Ag4Al7 (P1), neutral Ag vacancy (site 4 of 4), 33-atom cell / r2SCAN+rVV10 / density of states within about 0.4 eV of the Fermi energy: 0.316 states/eV per atom
cubic Hf3ZrC4 (Pm-3m), neutral V_{C} (next to 6 Hf), cell size N_atoms = 64 / HSE (remark: doubtful: the k-mesh, or the interpolation on it, may be too coarse) / density of states within about 0.4 eV of the Fermi energy: 0.099 states/eV per atom
trigonal Ba3FeTa2O9 (P-3m1), neutral V_{O} (next to 1 Fe and 1 Ta), cell size N_atoms = 30 / r²SCAN / density of states within about 0.4 eV of the Fermi energy: 0.134 states/eV per atom / spin polarization near the Fermi level: -41.05 % / total magnetic moment per cell: 7.439 Bohr magnetons / largest local spin magnetic moment μ_spin: 3.555 Bohr magnetons
YCuSi (P63/mmc) / MS1 / density of states within about 0.4 eV of the Fermi energy: 0.430 states/eV per atom